1. orthorhombic (Pca2_1) Hf0.5Zr0.5O2(001) ferroelectric capacitor with Mo(110) electrodes at zero bias, 4 cation planes thick, ordered alloy, bcc Mo strained to fit the film, abrupt single-domain model, polarization counted from cubic fluorite, at the interface that the polarization points toward: r²SCAN+rVV10 (remark: not checked against measurements; the film reconstructed here) areal density of contacts from the film's Zr to the electrode's Mo 13.9 per nm², shortest length of contacts from the film's Zr to the electrode's Mo 2.80 Å, mean length of contacts from the film's Zr to the electrode's Mo 3.18 Å
2. polar Pca2_1 ZrO2(001) slab between the N faces of two MoN(0001) electrodes shorted together, 8 cation planes thick, NiAs-type MoN strained to fit the film, abrupt single-domain model, polarization counted from cubic fluorite, at the interface that the polarization points toward: r²SCAN+rVV10 (remark: not checked against measurements; the electrode is strained by up to 7.6%; an electrode reconstructed; the film reconstructed here) areal density of contacts from the film's Zr to the electrode's Mo 22.5 per nm², shortest length of contacts from the film's Zr to the electrode's Mo 3.23 Å, mean length of contacts from the film's Zr to the electrode's Mo 3.55 Å